IrSiSe (P2₁/c)
functional: DFT-r2SCAN
density: 9.55 g/cm³
energy above competing phases: -32 meV/atom
cohesive energy: 5.41 eV/atom